Computed values

Rh2MnCuO5 (P-6m2) by r2SCAN+U => shear modulus 50.5 GPa, Young's modulus 140 GPa
CrTe (P63/mmc) by r²SCAN => shear modulus 29 GPa, Young's modulus 75 GPa
CuTa4C3 (P6_3/mmc) by r²SCAN => shear modulus 109 GPa, Young's modulus 286 GPa
Cu3Ni (Pm-3m) by r²SCAN => shear modulus 58 GPa, Young's modulus 158 GPa
Ba(VO)2(PO4)2·4H2O (P-1) by r2SCAN+U => shear modulus 40 GPa, Young's modulus 102 GPa
Be2Sc2C2S (R-3m) by r²SCAN => shear modulus 122 GPa, Young's modulus 288 GPa
Zr3N (P6322) by r²SCAN => shear modulus 66 GPa, Young's modulus 171 GPa
Cr2GeB (P63/mmc) by r²SCAN => shear modulus 98 GPa, Young's modulus 243 GPa